{"formula": "Ca2Pd2Si", "sg": "Fdd2", "case": "neutral Si-on-Pd antisite, 30-atom cell, from the pure elements", "xc": "r2SCAN+SOC", "remark": "doubtful: it includes the strain energy of another functional's geometry", "energy of formation [eV]": 1.11}
{"formula": "CaZnO2", "sg": "Pnma", "xc": "r2SCAN", "lattice constant a [angstrom]": 5.577, "unit cell dimension b [angstrom]": 3.184, "cell length c [angstrom]": 10.71}
{"formula": "Al5InSc6", "sg": "C2/m", "case": "Si_Al (site 3 of 3), 1 of 10 replaced", "xc": "HSE06", "density of states within about 0.4 eV of the Fermi energy [states/eV per atom]": 0.433}
{"formula": "Ti5Pt4NiGe5", "sg": "Cm", "case": "neutral O interstitial, 45-atom cell, from the pure elements", "xc": "PBEsol", "energy of formation [eV]": -0.57}
{"formula": "C3N6Sc2", "sg": "R-3c", "case": "Ga_C, 1 of 12 replaced", "xc": "PBEsol", "substitution energy [eV]": 3.52}
{"formula": "Al2C4W3Zr3", "sg": "P3m1", "xc": "PBEsol", "density of states within about 0.4 eV of the Fermi energy [states/eV per atom]": 0.420}
{"formula": "Sc4IrCoNi2", "sg": "R-3m", "case": "(11-20) surface, 4.4 Å film", "xc": "r2SCAN", "work function [eV]": 3.43}
{"formula": "MoTi4 (1 0 0) surface", "sg": "I4/m", "case": "thickness t = 10.7 Å", "xc": "PET-OMat-S (machine-learned potential)", "surface energy per unit area [J m⁻²]": 2.08}